1. Cd2HgSe2Te in Cm, (010) surface, 11.0 Å film: PET-OMat-S (machine-learned potential) surface energy σ 0.19 J m⁻²
2. HfTiSi4 in Pmma, (100) surface, 9.0 Å film: PET-OMat-S (machine-learned potential) surface energy σ 1.56 J m⁻²
3. tetragonal RhNi₄Al₅ in P4/mmm, (110) facet, 8.2 Å thin film: DFT-PBEsol surface energy σ 1.85 J m⁻²
4. orthorhombic SrMg₂O₃ in Immm, (010) facet, 8.3 Å thin film: DFT-HSE06 surface energy σ 0.98 J m⁻²